Simulation summary

RbLiSnCl$_6$ (#149), at 3 GPa by PBEsol => cell volume per atom 25 Å³ per atom
In$_4$P$_2$AsSb (#156) by r2SCAN => cell volume per atom 29 Å³ per atom
TiMnCoSn (#216), under biaxial strain of +1.5% in the (001) plane by HISS => cell volume per atom 14 Å³ per atom
YSc$_2$In$_3$S$_6$ (#12) by r2SCAN => cell volume per atom 24 Å³ per atom